DFT results

Within vdW-DF3-opt2, Bi2Mo2O9 (P21/c) is found to have a lattice constant a of 11.872 Å, a b-axis lattice constant of 10.828 Å, a c of 16.819 Å and a lattice parameter β of 134.64 °.

RuGa<sub>2</sub> (Fddd, orthorhombic) was studied in optB88-vdW, where its calculated energy gap equals 0.09 eV. In the lab, it shows a band gap of 0.42 eV (thermal gap).

beta-sodium tetrahydridoborate (P4<sub>2</sub>/nmc, tetragonal) was studied in vdW-DF3-opt2, where its enthalpy of formation equals -0.35 eV atom⁻¹. As measured, NaBH4 (Fm-3m) has a formation enthalpy of -191 kJ/mol.

Within G0W0 from PBE, Ga<sub>2</sub>SnGeS<sub>6</sub> (Fdd2, orthorhombic) (r2SCAN+rVV10 optimized structure) is found to have a calculated lowest direct bandgap of 2.37 eV.